crystal & symmetry & case & functional & remark & net magnetic moment of the simulation cell (spin only) [Bohr magnetons] & largest atomic spin magnetic moment [Bohr magnetons] \\
\hline
cubic Ba2InO6Os & Fm-3m, cubic & neutral vacancy on the In sublattice, periodic cell with 40 atoms & r²SCAN & not the ground state & 9 & 1.608 \\